| Crystal | Space group | Method | Result | expt. |
|---|---|---|---|---|
| TiCoRu2Al2 | P3m1 | r2SCAN | volume 13.1 Å^3/atom | - |
| LiAl3(213) surface | I4/mmm | r2SCAN | surface energy σ 0.82 J/m² | - |
| K16Cd8OTe15(001) surface | P-1 | r2SCAN | molecular H2 adsorption energy (DFT, r2SCAN) -0.12 eV | - |
| SbF3 (antimony trifluoride) | Ama2 | r²SCAN+rVV10 | mass density 4.79 g/cm3; energy above the convex hull of competing phases -81 meV atom⁻¹; E_coh per atom 3.84 eV atom⁻¹ | density 4.38 g/cm³ (orthorhombic, 298 K), cohesive energy 352 kcal/mol (298 K) |
| BeWN2 | Pnnm | r2SCAN | volume 8.9 Å^3/atom | - |
| NaTaO2 | P6_3/mmc | r2SCAN | formation energy -2.44 eV atom⁻¹ | - |
| Sr2TiGeO6 | P4/mmm | LDA | magnetic moment per atom 0.00 μB/atom | - |
| Y2CoCuGa2 | Pmc21 | r2SCAN | K0 84 GPa | - |